Simulation summary

Within r²SCAN with HSE06's shift, amorphous As7Se93 (remark: a learned potential made the glass; this method failed a lab check: Tauc gap, between like materials) is found to have a calculated Eg (Tauc) of 1.53 eV. Within r²SCAN+rVV10, amorphous 94.7HfO2–5.3Y2O3 (mol%) (remark: a learned potential made the glass) is found to have a gravimetric density of 9.254 g cm⁻³, a Young's modulus of 157 GPa, a mean number of nearest neighbours around a cation of 6.58, an average bond length d_avg of 2.136 Å and a formation energy of -3.75 eV/atom. Within r²SCAN+rVV10, amorphous Ge27Sb13Se40S20 (remark: a learned potential made the glass) is found to have a gravimetric density of 4.264 g cm⁻³, a Young's modulus of 21.6 GPa, a ⟨CN⟩ of 2.68, an average bond length d_avg of 2.425 Å and a formation energy of -0.200 eV/atom. Within DFT-r2SCAN, amorphous Fe50B25Ni18Ta7 (remark: a learned potential made the glass) is found to have a gravimetric density of 8.600 g cm⁻³, a ⟨CN⟩ of 12.1, an average bond length d_avg of 2.457 Å and a formation energy of -0.0393 eV/atom. amorphous Ge34Te45Se21 was studied in r²SCAN with HSE06's shift (remark: a learned potential made the glass), where its RI at 1550 nm equals 3.925. Within DFT-HSE06, amorphous Al0.36Si0.35Sc0.29O1.198N0.318 (remark: a learned potential made the glass) is found to have a calculated gap with tail states of 4.31 eV. Within r²SCAN+rVV10, amorphous 54.6Al2O3–31.9TiO2–13.4La2O3 (mol%) (remark: a learned potential made the glass) is found to have a gravimetric density of 3.979 g cm⁻³, a Young's modulus of 123 GPa, a mean number of nearest neighbours around a cation of 5.16, an average bond length d_avg of 1.998 Å and a formation energy of -3.34 eV/atom. Within r²SCAN+rVV10, amorphous In42Zn25Sn20Zr13 oxide (remark: a learned potential made the glass) is found to have a gravimetric density of 6.309 g cm⁻³, a Young's modulus of 112 GPa, a mean number of nearest neighbours around a cation of 5.48, an average bond length d_avg of 2.102 Å and a formation energy of -2.01 eV/atom. Within DFT-r2SCAN, amorphous 57SiO2–43GeO2 (mol%) (remark: a learned potential made the glass) is found to have a static relative permittivity of 4.47. Within DFT-r2SCAN, amorphous Ni84N10P6 (remark: a learned potential made the glass) is found to have a gravimetric density of 8.300 g cm⁻³, a ⟨CN⟩ of 11.4, an average bond length d_avg of 2.440 Å and a formation energy of 0.0455 eV/atom. amorphous 94.2GeO2–5.8Ga2O3 (mol%) was studied in DFT-r2SCAN (remark: a learned potential made the glass), where its static relative permittivity equals 6.77. Within DFT-r2SCAN, amorphous Fe71B21Ta8 (remark: a learned potential made the glass) is found to have a gravimetric density of 8.534 g cm⁻³, a ⟨CN⟩ of 12.2, an average bond length d_avg of 2.503 Å and a formation energy of 0.00950 eV/atom. amorphous 51.8In2O3–30Ga2O3–18.2SiO2 (mol%) was studied in DFT-r2SCAN (remark: a learned potential made the glass), where its static relative permittivity equals 13.1. Within DFT-r2SCAN, amorphous 78.6La2O3–21.4SrO (mol%) (remark: a learned potential made the glass) is found to have a static relative permittivity of 24.0. amorphous In61Al17Sn13Zn9 oxide was studied in DFT-r2SCAN (remark: a learned potential made the glass), where its static relative permittivity equals 15.0. amorphous As20In8Se46Te26 was studied in r²SCAN+rVV10 (remark: a learned potential made the glass), where its gravimetric density equals 5.034 g cm⁻³, its Young's modulus equals 18.7 GPa, its ⟨CN⟩ equals 2.58, its average bond length d_avg equals 2.589 Å and its formation energy equals -0.0845 eV/atom. amorphous 75.9HfO2–9.2Ta2O5–5.7Al2O3–9.2SiO2 (mol%) was studied in DFT-r2SCAN (remark: a learned potential made the glass), where its static relative permittivity equals 15.9. Within DFT-r2SCAN, amorphous Al70Nb24La6 oxide (remark: a learned potential made the glass) is found to have a static relative permittivity of 11.9. amorphous 45.7ZrO2–14.3Y2O3–26.3SrO–13.7HfO2 (mol%) was studied in DFT-r2SCAN (remark: a learned potential made the glass), where its static relative permittivity equals 19.6. Within r²SCAN with HSE06's shift, amorphous 90.5Ta2O5–9.5HfO2 (mol%) (remark: a learned potential made the glass) is found to have a calculated Eg (Tauc) of 4.63 eV and a RI at 633 nm of 2.135. amorphous Al0.37Si0.33B0.3O1.13N0.357 was studied in DFT-r2SCAN (remark: a learned potential made the glass), where its static relative permittivity equals 5.93. Within r²SCAN+rVV10, amorphous Hf56Al30Y14 oxynitride with 22% N (remark: a learned potential made the glass) is found to have a gravimetric density of 7.306 g cm⁻³, a Young's modulus of 148 GPa, a mean number of nearest neighbours around a cation of 5.50, an average bond length d_avg of 2.074 Å and a formation energy of -3.12 eV/atom. amorphous 68.2SnO2–17.6Ga2O3–14.1WO3 (mol%) was studied in r²SCAN with HSE06's shift (remark: a learned potential made the glass), where its calculated Eg (Tauc) equals 3.17 eV and its RI at 633 nm equals 2.032. Within DFT-r2SCAN, amorphous Zr0.81Hf0.14Si0.05O1.455N0.364 (remark: a learned potential made the glass) is found to have a static relative permittivity of 24.3.